DFT results

HZO (HfZrO4) (Pc, no. 7), aluminum substituting for hafnium, polar orthorhombic phase, Hf and Zr in alternate (001) planes, charge 0, spin 1/2, about C1 symmetry, nucleus: Zr with 7 O at 2.01 to 2.40 Å, 2.4 Å from the atom with the most spin / PBEsol on HSE06 geometries (remark: a lower, rearranged state exists; the isotropic part is numerically unsure by about 3 MHz; the isotropic part lacks core polarization) / ⁹¹Zr Fermi contact term A_iso: 3.68 MHz
baddeleyite (zirconium dioxide), vacancy-nitrogen pair (V_O–N_O), charge 0, spin 1/2, on the O site with 4 Zr at a mean 2.21 Å and the O site with 3 Zr at a mean 2.09 Å, about C1 symmetry, nucleus: Zr with 5 O at 2.06 to 2.29 Å and 1 N at 2.09 Å, 3.48 Å from the atom with the most spin / PBEsol on HSE06 geometries (remark: hardly checked against measurements for such a metal; much of the isotropic part may be the PAW potential's error; the isotropic part is numerically unsure by about 3 MHz; the orbital term is left out, and may be large; the isotropic part lacks core polarization) / ⁹¹Zr Fermi contact term A_iso: -17.9 MHz